Si at the Σ9 (114)[1-10] symmetric tilt grain boundary in fcc Ir, 0.8 solute atoms per nm² by RPBE (remark: the same calculation in r2SCAN missed its lab check; a lower structure may exist) → lowest segregation energy E_seg,min with respect to the most stable solute site in bulk Ir (negative if bound) -0.87 eV